Simulation summary

HSE06 on r2SCAN geometries predicts that a Ga atom (bonded to 5 O; 3.85 Å from the defect) at interstitial H (charge +1; as a hydroxyl; nearest metals Ga at 2.4 Å, Ga at 2.6 Å, Ga at 2.6 Å, Ga at 2.8 Å and Ga at 3.4 Å) in non-crystalline Ga-Zn oxide of metal composition Ga:Zn = 5:1 (remark: such values missed their lab check; a learned potential made the glass; includes a lasting rearrangement of the glass) has a gallium-71 quadrupolar coupling C_Q of 26.7 MHz.
r²SCAN predicts that a Ga atom (bonded to 5 O; 2.47 Å from the defect) at interstitial H (charge -1; as a hydroxyl; nearest metals Ga at 2.5 Å, Ga at 2.6 Å, Zn at 2.6 Å, Ga at 2.8 Å and Zn at 2.9 Å) in amorphous InGaZnO4 (cooled at 270 K/ps) (remark: such values missed their lab check; a learned potential made the glass; it may ionize in a larger cell; metals trap two of the electrons, and in HSE06 such forms are almost never as stable as charge +1) has a gallium-71 quadrupolar coupling C_Q of -15.5 MHz and an EFG asymmetry parameter η of 0.41.
r²SCAN predicts that a Ga atom (bonded to 4 O; 3.87 Å from the defect) at interstitial H (charge -1; as H on metal; nearest metals Zn at 1.6 Å, Ga at 2.2 Å, Ga at 2.4 Å, Ga at 2.9 Å and Ga at 3.0 Å) in non-crystalline Ga-Zn oxide of metal composition Ga:Zn = 1:1 (remark: such values missed their lab check; a learned potential made the glass; usually not the lowest form at this charge) has a gallium-71 quadrupolar coupling C_Q of 8.2 MHz and an EFG asymmetry parameter η of 0.27.
HSE06 on r2SCAN geometries predicts that a Ga atom (bonded to 4 O; 2.86 Å from the defect) at an O vacancy (charge +2; the missing O was bonded to 2 In and 1 Ga; nearest metals In at 2.5 Å, In at 2.6 Å, Ga at 2.9 Å, Ga at 3.1 Å and In at 3.5 Å) in non-crystalline In-Ga oxide of metal composition In:Ga = 3:1 (remark: such values missed their lab check; a learned potential made the glass) has a gallium-71 quadrupolar coupling C_Q of -9.5 MHz.
HSE06 on r2SCAN geometries gives a Ga atom (bonded to 4 O; 3.80 Å from the defect) at an O vacancy holding two H (charge +2; as one H on metal and a hydroxyl; the missing O was bonded to 1 In and 3 Zn; nearest metals Zn at 2.0 Å, Zn at 2.0 Å, In at 2.1 Å, Zn at 2.4 Å and Zn at 3.6 Å) in amorphous indium gallium zinc oxide with an atomic ratio of In:Ga:Zn = 1:1:2 (remark: such values missed their lab check; a learned potential made the glass) a gallium-71 quadrupolar coupling C_Q of -15.1 MHz.
HSE06 on r2SCAN geometries gives a Ga atom (bonded to 4 O at 1.83 to 1.91 Å) in amorphous In-Ga-Zn oxide (In:Ga:Zn = 1:3:2) (defect-free, quenched sample 7) (remark: such values missed their lab check; a learned potential made the glass) a gallium-71 quadrupolar coupling C_Q of -14.3 MHz.
LAK on r2SCAN geometries predicts that a Ga atom (neighbours O at 1.75, 1.83, 1.84 and 2.17 Å; nearest metal Ga at 2.77 Å; 2.64 Å from the defect) at an O vacancy (charge +2; the missing O was bonded to 3 Ga; nearest metals Ga at 2.5 Å, Ga at 2.6 Å, Ga at 2.8 Å, Zn at 3.5 Å and Ga at 3.6 Å) in amorphous indium gallium zinc oxide with an atomic ratio of In:Ga:Zn = 1:2:1 (remark: such values missed their lab check; a learned potential made the glass; includes a lasting rearrangement of the glass) has a gallium-71 quadrupolar coupling C_Q of 45.4 MHz and an EFG asymmetry parameter η of 0.39.
LAK on r2SCAN geometries gives a Ga atom (bonded to 5 O at 1.85 to 2.12 Å) in amorphous indium gallium zinc oxide with an atomic ratio of In:Ga:Zn = 2:2:1 (quenched sample no. 4, free of defects) (remark: such values missed their lab check; a learned potential made the glass) a gallium-71 quadrupolar coupling C_Q of -14.0 MHz.
r²SCAN predicts that a Ga atom (bonded to 5 O at 1.88 to 2.10 Å) in amorphous indium gallium zinc oxide with an atomic ratio of In:Ga:Zn = 1:3:6 (quenched sample no. 2, free of defects) (remark: such values missed their lab check; a learned potential made the glass; the sign means little, as η is near 1) has a gallium-71 quadrupolar coupling C_Q of -19.3 MHz and an EFG asymmetry parameter η of 0.91.
LAK on r2SCAN geometries gives a Ga atom (bonded to 4 O at 1.81 to 1.89 Å) in amorphous indium gallium zinc oxide with an atomic ratio of In:Ga:Zn = 2:1:2 (quenched sample no. 4, free of defects) (remark: such values missed their lab check; a learned potential made the glass) a gallium-71 quadrupolar coupling C_Q of -7.9 MHz.
LAK on r2SCAN geometries gives a Ga atom (bonded to 4 O; 3.85 Å from the defect) at an O vacancy holding one H (charge +1; as H on metal; the missing O was bonded to 3 In; nearest metals In at 2.1 Å, In at 2.2 Å, In at 2.6 Å, Zn at 3.3 Å and Zn at 3.5 Å) in amorphous indium gallium zinc oxide with an atomic ratio of In:Ga:Zn = 3:1:2 (remark: such values missed their lab check; a learned potential made the glass) a gallium-71 quadrupolar coupling C_Q of -8.8 MHz.
r²SCAN gives a Ga atom (bonded to 4 O; 3.51 Å from the defect) at interstitial H (charge -1; as a hydroxyl; nearest metals In at 2.6 Å, In at 2.7 Å, In at 2.9 Å, In at 2.9 Å and Ga at 3.2 Å) in amorphous indium gallium zinc oxide with an atomic ratio of In:Ga:Zn = 3:2:1 (remark: such values missed their lab check; a learned potential made the glass; it may ionize in a larger cell; metals trap two of the electrons, and in HSE06 such forms are almost never as stable as charge +1) a gallium-71 quadrupolar coupling C_Q of -8.6 MHz and an EFG asymmetry parameter η of 0.85.
HSE06 on r2SCAN geometries predicts that a Ga atom (bonded to 4 O at 1.78 to 1.92 Å) in amorphous In-Ga-Zn oxide (In:Ga:Zn = 2:3:1) (defect-free, quenched sample 1) (remark: such values missed their lab check; a learned potential made the glass) has a gallium-71 quadrupolar coupling C_Q of 23.1 MHz.
LAK on r2SCAN geometries predicts that a Ga atom (bonded to 5 O; 3.96 Å from the defect) at an O vacancy holding two H (charge +2; as one H on metal and a hydroxyl; the missing O was bonded to 4 Ga; nearest metals Ga at 1.8 Å, Ga at 2.0 Å, Ga at 2.2 Å, Ga at 2.2 Å and Ga at 3.3 Å) in non-crystalline In-Ga oxide of metal composition In:Ga = 1:2 (remark: such values missed their lab check; a learned potential made the glass; the sign means little, as η is near 1) has a gallium-71 quadrupolar coupling C_Q of 23.3 MHz.
r²SCAN predicts that a Ga atom (bonded to 4 O; 3.76 Å from the defect) at interstitial H (charge -1; as H on metal; nearest metals Ga at 1.8 Å, In at 1.8 Å, In at 2.9 Å, Ga at 3.0 Å and Ga at 3.3 Å) in non-crystalline In-Ga oxide of metal composition In:Ga = 2:1 (remark: such values missed their lab check; a learned potential made the glass; usually not the lowest form at this charge) has a gallium-71 quadrupolar coupling C_Q of 16.4 MHz and an EFG asymmetry parameter η of 0.66.
r²SCAN gives a Ga atom (bonded to 5 O; 3.36 Å from the defect) at interstitial H (charge -1; as H on metal; nearest metals Ga at 1.5 Å, Ga at 2.7 Å, Ga at 2.9 Å, Ga at 3.1 Å and Ga at 3.4 Å) in non-crystalline Ga$_2$O$_3$ (remark: such values missed their lab check; a learned potential made the glass; usually not the lowest form at this charge) a gallium-71 quadrupolar coupling C_Q of -10.8 MHz and an EFG asymmetry parameter η of 0.88.